Simulation summary

| compound | symmetry | method | remark | result |
|---|---|---|---|---|
| ZrW₄Se₁₀ | P3̄m1 | r2SCAN+rVV10 | - | ΔHf -0.5 eV/atom |
| Mn₄CuAgGa₂ | Pm | PET-OMat-S (machine-learned potential) | without LO-TO splitting | highest phonon wavenumber at q = 0 (without LO–TO splitting) 355 cm^-1 |
| Ba2FeGaO5 | Ima2 | PBE+U | - | ΔHf -2.5 eV/atom |
| CuInSn | F4̄3m | PET-OMat-S (machine-learned potential) | - | lowest q = 0 optical phonon frequency ν_opt (minus sign if imaginary) 112.9 cm^-1 |
| InZnSb | R3m | GGA-PBEsol | - | mass density 6.782 g/cm^3; average nearest-neighbor distance 2.883 Å; unit-cell parameter a 4.711 Å; unit-cell parameter c 11.54 Å; average Zn-site bond length (first coordination sphere) 3.113 Å |
| B2 neptunium monotelluride | - | PBEsol+D3(BJ) | - | average volume per atom 24 A^3/atom |
| CaCo₂Ge₂ | I4/mmm | GGA-PBEsol | - | ΔHf -0.5 eV/atom |
| La₄PTe₂Se | P2/m | GGA-PBEsol | - | Debye characteristic temperature from elastic data 250.1 K |